Computed values

We ran DFT-PBEsol on InBaO₃ (Pm-3m) and found that its density of states within about 0.4 eV of the Fermi level is 0.881 states/eV per atom. We ran DFT (r2SCAN) on a neutral vacancy on the Fe sublattice (V_Fe) (13-fold site) in Fe₆Ge₂P (P-62m) (27-atom cell, from the pure elements) (remark: doubtful: it includes the strain energy of another functional's geometry) and found that its formation energy is 0.15 eV. We ran r2SCAN+D3(BJ) on a sheet of Ag2TeI6 (P-31m) (1 layer) and found that its ionization energy is 6.05 eV. We ran PET-OMAD-S (machine-learned potential) on VSbRh₆ (P4/mmm) and found that its volume is 14.0 Å³/atom. When substitutional Zn on the Ca site (Zn_Ca) in β-calcium nitride (1 in 18) is calculated with vdW-DF3-opt2, the substitution energy is 1.52 eV. We ran DFT-PBEsol on LaScAl2 (Fm-3m) and found that its density of states within about 0.4 eV of the Fermi level is 0.509 states/eV per atom. We ran hybrid DFT (HSE06) on Zn₂Fe(001) surface (Cmcm) (6.3 Å film) (remark: doubtful: it includes the strain energy of another functional's geometry) and found that its surface energy is 1.14 J/m2. When Cu₄Pt₅Mo(101) surface (P4/mmm) (10.9 Å film) is calculated with AM05, the work function is 4.91 eV. When Ta12Sn3Au (Fm-3) is calculated with PET-MAD-S 1.6 (machine-learned potential), the volume is 18.2 Å³/atom. When RhZr₈ (I4/mmm) is calculated with HSE12s, the theoretical band gap is 0.00 eV. We ran DFT (LDA) on substitutional B on the Sb site (B_Sb) (site 2 of 2) in hexagonal GST-147 (P-3m1) (1 in 12) and found that its theoretical gap between filled and empty levels is 0.174 eV. When Zn₄HgS₄Se (Imm2) is calculated with mBEEF (remark: doubtful: it includes the strain energy of another functional's geometry), the formation energy is -0.70 eV/atom.